Computed values

compound & space group & system & theory & remark & result \\
\hline
substitutional defect Pt_Te in an unsupported 2H-MoTe₂ sheet one monolayer thick & - & - & rev-vdW-DF2 & such values missed their lab check & (+/0) level relative to the valence band maximum -0.19 eV; (+/0) level's depth below the conduction band minimum 1.30 eV; defect level ε(+1/0) with respect to the vacuum level -5.27 eV; (0/-) level relative to the valence band maximum 1.12 eV; (0/-) level's depth below the conduction band minimum -0.02 eV; defect level ε(0/-1) with respect to the vacuum level -3.96 eV \\
zinc-blende SiGe & F4̄3m & phosphorus–vacancy defect pair (P_Ge–V_Si), ordered alloy, ground-state structure in each charge state & r²SCAN & the spin is unsure; not checked against measurements & (0/-) level relative to the valence band maximum 0.29 eV; d(ET − EV)/dp, 0/-1 level -3 meV/GPa; pressure coefficient of EC − ε(0/-1) -15 meV/GPa \\
oxygen interstitial (O_i) in a-In-Ga-Zn-O with In:Ga:Zn = 10:1:1 & - & peroxide dumbbell when relaxed at charge 0, O–In bonds of 2.13/2.20 Å at one end and 2.14/2.29/2.47 Å at the other & HSE06 & a learned potential made the glass; not checked against measurements, and a related check on crystals missed; one site in one model & (0/2-) level relative to the valence band maximum 1.35 eV \\
AlSb & F-43m & interstitial Ni & HSE06 & a lower state may be missing; spin-orbit coupling matters here, and is left out; less sure for a partly filled d or f shell; a charge may not be stable; this method missed its lab check & (0/2-) level relative to the valence band maximum 1.62 eV; (0/2-) level's depth below the conduction band minimum 0.13 eV \\
beta-silicon nitride & - & rhodium on the silicon site & DD-RSH-CAM & less sure for a partly filled d or f shell & (2-/4-) level relative to the valence band maximum 5.70 eV; (2-/4-) level's depth below the conduction band minimum 1.18 eV \\
hexagonal boron nitride & - & interstitial iron & r2SCAN+rVV10 with HSE06 band edges & a lower state may be missing; less sure for a partly filled d or f shell; an unsure finite-size correction; the host's gap may be too narrow & (2+/+) level relative to the valence band maximum 0.76 eV; (2+/+) level's depth below the conduction band minimum 4.76 eV \\
zinc-blende cadmium sulphide & F4̄3m & interstitial ruthenium & r2SCAN with HSE06 band edges & a lower state may be missing; less sure for a partly filled d or f shell; a charge may not be stable; an unsure finite-size correction & (3+/2+) level relative to the valence band maximum 0.27 eV; (3+/2+) level's depth below the conduction band minimum 1.84 eV \\
GeAsSe & Pnna & P on Se's site & r2SCAN+rVV10 with HSE06 band edges & this method missed its lab check & (+/0) level relative to the valence band maximum 0.59 eV; (+/0) level's depth below the conduction band minimum 1.68 eV; (0/-) level relative to the valence band maximum 1.08 eV; (0/-) level's depth below the conduction band minimum 1.19 eV \\
monoclinic zirconium dioxide & P2₁/c & germanium on the zirconium site, spin-polarized, total moment 1 μB at charge state -1 and 0 μB at charge state -2 & HSE06 & one charge is never the lowest (negative U) & (-/2-) level relative to the valence band maximum 3.50 eV; (-/2-) level's depth below the conduction band minimum 1.79 eV \\
mixed W/Se divacancy in a suspended 2H-WSe₂ monolayer & - & - & r2SCAN+rVV10 with spin–orbit coupling & such values missed their lab check & (+/0) level relative to the valence band maximum -0.32 eV; (+/0) level's depth below the conduction band minimum 1.73 eV; defect level ε(+1/0) with respect to the vacuum level -5.41 eV; (0/-) level relative to the valence band maximum 0.68 eV; (0/-) level's depth below the conduction band minimum 0.73 eV; defect level ε(0/-1) with respect to the vacuum level -4.41 eV \\
W adatom, Se side, on free-standing monolayer Janus 2H-WSSe & - & - & rev-vdW-DF2 & the same atoms are lower as another defect; its spin or shape changed in this method; such values missed their lab check & (+/0) level relative to the valence band maximum 0.29 eV; (+/0) level's depth below the conduction band minimum 1.45 eV; defect level ε(+1/0) with respect to the vacuum level -5.35 eV \\
tungstenite (tungsten disulfide) & P6₃/mmc & chlorine on the sulfur site & HSE06 & this method missed its lab check & (+/0) level relative to the valence band maximum 1.05 eV; (+/0) level's depth below the conduction band minimum 0.54 eV \\
OH_S defect in free-standing single-layer 2H-MoS₂ & - & - & rev-vdW-DF2 & such values missed their lab check & (+/0) level relative to the valence band maximum 1.22 eV; (+/0) level's depth below the conduction band minimum 0.50 eV; defect level ε(+1/0) with respect to the vacuum level -4.94 eV; (0/-) level relative to the valence band maximum 1.97 eV; (0/-) level's depth below the conduction band minimum -0.24 eV; defect level ε(0/-1) with respect to the vacuum level -4.19 eV \\
3C-SiC & F-43m & interstitial Ni & r2SCAN with HSE06 band edges & a lower state may be missing; less sure for a partly filled d or f shell & (+/0) level relative to the valence band maximum 0.68 eV; (+/0) level's depth below the conduction band minimum 1.54 eV \\
HZO & P2₁ & lanthanum on the zirconium site, ordered phase of the alloy & HSE06 & less sure for a partly filled d or f shell; a charge may not be stable; the host's gap may be too narrow; not checked against measurements & (0/-) level relative to the valence band maximum 0.74 eV; (0/-) level's depth below the conduction band minimum 5.01 eV \\
o-hafnia & Pca2₁ & boron on the oxygen site, site 4a, local environment Hf: 3, O: 1, mean bond length at the site 2.21 Å & DD-RSH-CAM & an unsure finite-size correction & (5+/3+) level relative to the valence band maximum 4.28 eV; (5+/3+) level's depth below the conduction band minimum 2.82 eV \\